DFT results

DFT-HSE06 predicts that a defect pair of a missing zinc atom and tin on the indium site in InGaZnO4 (indium gallium zinc oxide) [P2/m] (Ga and Zn ordered in rows, charge 0, spin 1/2, on the In site with 6 O at a mean 2.19 Å, about C1 symmetry, nucleus: In with 6 O at 2.13 to 2.24 Å, 3.3 Å from the atom with the most spin) (remark: this charge is never the stable one; the isotropic part lacks core polarization) has a smallest-magnitude principal component of the indium-115 hyperfine interaction of -6.31 MHz, an intermediate-magnitude principal value of the ¹¹⁵In hyperfine tensor of -6.60 MHz and an A(¹¹⁵In) principal value (largest in magnitude) of -6.77 MHz.
PBEsol ΔSCF on r2SCAN+rVV10 geometries gives an N atom (bonded to 2 H and N) of intact adsorbed N2H4 on dried amorphous SiO2 surface with strained, exposed Si and a free OH density of 1.4 nm⁻² (adsorption density 0.69 nm⁻²) (remark: not checked against measurements; one small patch, and a learned potential made the glass; the surface is metastable, as it has a lower form) a ΔE_B(N 1s) relative to N coordinated by 2 H and one N in N2H4 gas of 0.98 eV.